## TlCdO(AsO4) (C2/c)
r²SCAN results
electron band mass: 0.27 m_e